{"formula": "Ag2 Al1 Mn1 Te4", "sg": "No. 82", "case": "300 K", "xc": "r2SCAN+rVV10", "frequency at 50% cumulative lattice thermal conductivity [cm-1]": 20, "frequency at 90% cumulative lattice thermal conductivity [cm-1]": 65}